DFT results

DFT (PBEsol) run on InGa3P2As2 in P3m1 finished: ΔHf = -0.3 eV/atom
HSE06 hybrid DFT run on Ca2NiPdO6 in R3 finished: ΔHf = -1.5 eV/atom